Computed values

| Compound | Space group | Functional | Remark | Result |
|---|---|---|---|---|
| ThSn2F8 | C2/m | r2SCAN+rVV10 | - | formation energy -3.32 eV per atom |
| LaNiCuSi2 | P4/nmm | r2SCAN | metallic, and in good metals electrons carry most of the heat | bulk over shear modulus 1.67; longitudinal sound speed 5.88 km/s; transverse sound speed 3.39 km/s; mean sound speed 3.77 km/s; Debye temperature 440 K; minimum lattice thermal conductivity 1.1 W/(m K) |
| LaMg3Ga2 | Immm | r2SCAN | - | reflectance (450 nm) 63 %; reflectance (550 nm) 63 %; reflectance (633 nm) 60 %; reflectance (650 nm) 59 % |
| YbAgSb | Pnma | r2SCAN | - | resistivity times mean free path along worst axis 129 ×10⁻¹⁶ Ω m² |